First-principles data

| Crystal | Space group | Method | Second-order elastic constant C44 [GPa] | Second-order elastic constant C55 [GPa] | Second-order elastic constant C66 [GPa] | Second-order elastic constant C14 [GPa] | Second-order elastic constant C15 [GPa] | Second-order elastic constant C16 [GPa] |
|---|---|---|---|---|---|---|---|---|
| Zr13S24 | P-1 | DFT (r2SCAN) | 37.7 | 35.5 | 36.5 | -4.9 | 15.4 | -21.5 |